According to Quantum ESPRESSO (PBE, charged gate), F|Si3|CH3 at −2.2% strain with 16.5×10¹² holes per cm² has a Stark shift ΔE_g of 18 meV.

At the r2SCAN level, ScMg3 in Amm2 shows a formation enthalpy of 0.00 eV per atom.

According to our DFT code (r²SCAN), CdTe:As (20% ZnTe, [As] = 10^17.6 cm⁻³, growth temperature 520 °C, anion share 0.2) (remark: in holes, at the solubility limit) has a log10 of the maximum achievable doping in cm⁻³ of 19.30.

According to our DFT code (PBEsol), GaN: the GaN(10−10) surface with 2 N and 4 H added, structure b2576f has an energy difference ΔE with respect to the starting configuration of -7.32 eV.

According to r²SCAN+rVV10, KPt3Si in Pm-3m has a calculated band gap E_g of 0.00 eV.

Measurements on Al5O6(BO3) (Cmc21) find a density of 2.92 g/cm³ (ceramic, 99% dense). At the r2SCAN level, Al5O6(BO3) in Cmc2_1 shows a volumetric mass density of 2.94 g/cm³, an energy above the convex hull of competing phases of -2 meV atom⁻¹ and a cohesive energy (E_coh) of 6.51 eV per atom.

At the PBEsol barriers and modes in the five-frequency model level, Bi in Ag at 320 °C and +1.5 GPa (remark: positive pressure is hydrostatic tension) shows a log10 of the impurity diffusion coefficient in cm² s⁻¹ of -13.85.

According to r2SCAN, LiBa2Pt2 in C2/c has an atomic volume of 26.0 Å^3/atom.

At the r²SCAN+U level, K2Co2O3 in C2 shows an atomic volume of 17.9 Å^3/atom.

At the r2SCAN level, NaLa8H8S6 in R3m shows an atomic volume of 19.6 Å^3/atom.

At the HSE06 with spin-orbit coupling level, orthorhombic CsPbBr3 shows a HSE06 band-gap energy (SOC included) of 1.51 eV, a spin splitting at the top of the valence band with the HSE06 hybrid functional of 0.000 meV, a HSE06 valence-band-edge Rashba constant of 0.00 eV Å, a HSE06 spin-splitting energy ΔE at the CBM of 0.000 meV, a CBM Rashba splitting coefficient calculated with HSE06 of 0.00 eV Å and a valley splitting at the valence band maximum (HSE06) of 0.000 meV.

At the RPBE level, the (001) surface plane of PrCo2In in Pmma shows an E_ads of CH3 (RPBE) of 0.93 eV.

At the PBE level, the (110) surface plane of LiMgHf2Si2 in P-4m2 shows a specific surface energy of 1.35 J/m².

According to r²SCAN+rVV10, LiGaGeO4 in P4_122 has a calculated band gap E_g of 3.65 eV.

At the r2SCAN level, ScVGe in I4/mmm shows a volumetric mass density of 5.48 g/cm³, a cohesive energy (E_coh) of 4.85 eV per atom and a density of states at the Fermi energy of 0.643 per eV per atom.

According to r2SCAN, LaTaO4 in I4_1/a has an energy above the convex hull of competing phases of 18 meV atom⁻¹.